First-principles data

## silicon scandium tantalum oxynitride glass (Sc/(Si+Sc+Ta) = 0.09, Ta/(Si+Sc+Ta) = 0.06, N/(N+O) = 0.18)
a learned potential results
density: 2.848 g/cm^3
total atomic number density: 71.908 atoms/nm³
average cation coordination number: 4.164

## Ta0.66Nb0.18Zr0.11La0.05O2.4 glass
r2SCAN+rVV10 results
remark: a learned potential made the glass
density: 6.799 g/cm^3
Young modulus: 88.724 GPa
average cation coordination number: 5.886
average distance between bonded atoms: 2.022 Å
formation energy: -3.090 eV atom⁻¹